First-principles data

PBEsol on HSE06 geometries gives an Au_Zn center in ZnO (zinc(II) oxide) (charge +2, spin 1/2, about Cs symmetry, nucleus: Zn with 4 O at 1.93 to 2.05 Å, 2.03 Å from the atom with the most spin) a CQ(⁶⁷Zn) of 24.4 MHz and a site spin magnetisation (Voronoi-cell integration) of 0.001 electrons.